Simulation summary

HISS predicts that an O vacancy with 2 N in place of 2 O beside it near the interface of Al2O3 on GaN(0001) (0.8 Å into the amorphous Al2O3 from interface 1, the Ga face, (0001), of GaN against Al2O3) (remark: one site in one model; one charge is only metastable; the defect moves or rebonds away from this site; includes a wider rearrangement of the stack; its depth differs with its charge; the same calculation in HSE06 missed its lab check) has a 0/-1 trap level above the GaN valence band edge of 5.97 eV and a 0/-2 trap level above the GaN valence band edge of 4.53 eV.

HISS predicts that an N vacancy near the interface of Al2SiO5 on GaN(0001) (6.1 Å into the GaN from interface 2, the N face, (000-1), of GaN against Al2SiO5, at a site bonded to 4 Ga) (remark: one site in one model; a metastable level in HSE06; the same calculation in HSE06 missed its lab check) has a +2/+1 trap level above the GaN valence band edge of 1.20 eV and a 0/-1 trap level above the GaN valence band edge of 3.71 eV.

TASK gives V_Ga near the interface of SiO2 with the (1-100) face of GaN (1.5 Å into the GaN from interface 2, site bonded to 4 N) (remark: one site in one model; not converged with the cell's size; the same calculation in HSE06 missed its lab check) a -2/-3 trap level above the GaN valence band edge of 2.18 eV.

r²SCAN predicts that N vacancy close to the GaN(1-100)/Si3N4 interface (6.3 Å into the GaN from interface 2, site bonded to 4 Ga) (remark: one site in one model; the same calculation in HSE06 missed its lab check) has a +1/0 trap level above the GaN valence band edge of 2.35 eV.